Simulation summary

crystal & case & theory & remark & ⁶⁹Ga isotropic hyperfine coupling [MHz] & ⁶⁹Ga anisotropic hyperfine parameter b (A∥ = a + 2b) [MHz] \\
\hline
wurtzite GaN & Os incorporated on the Ga sublattice ($\mathrm{Os_{Ga}}$), charge +2, spin 1/2, about Cs symmetry, nucleus: Ga with 4 N at 1.91 to 2.05 Å, 3.21 Å from the atom with the most spin, mean of 2 alike & r2SCAN on HSE06 geometries & the isotropic part lacks core polarization; in a test radical the isotropic part was over 25% off the all-electron value & 53.5 & 6.73 \\
β-Ga$_{2}$O$_{3}$ & Ir incorporated on the Ga sublattice ($\mathrm{Ir_{Ga}}$), charge +2, spin 1, on the Ga site with 6 O at a mean 2.00 Å, about Cs symmetry, nucleus: Ga with 4 O at 1.81 to 1.94 Å, 3.39 Å from the atom with the most spin & r2SCAN on HSE06 geometries & the isotropic part lacks core polarization; in a test radical the isotropic part was over 25% off the all-electron value & 7.83 & 2.00 \\
zinc-blende GaP & Sn incorporated on the P sublattice ($\mathrm{Sn_{P}}$), charge 0, spin 1/2, about C1 symmetry, nucleus: Ga with 3 P at 2.33 to 2.34 Å and 1 Sn at 2.66 Å, 2.66 Å from the atom with the most spin & HSE06 hybrid DFT & the isotropic part lacks core polarization & 104 & 61.4 \\